Simulation summary

| compound | case | theory | remark | shortest distance from C to the nearest C [Å] | shortest distance from C to the nearest Ru [Å] | shortest distance from C to the nearest Ta [Å] | shortest distance from Ru to the nearest Ru [Å] | shortest distance from Ru to the nearest Ta [Å] | shortest distance from Ta to the nearest Ta [Å] |
|---|---|---|---|---|---|---|---|---|---|
| non-crystalline Ru$_{30}$Ta$_{45}$C$_{25}$ | from a melt-quench simulation | DFT-PBEsol | a learned potential made the glass | 2.59 | 1.95 | 2.05 | 2.34 | 2.36 | 2.67 |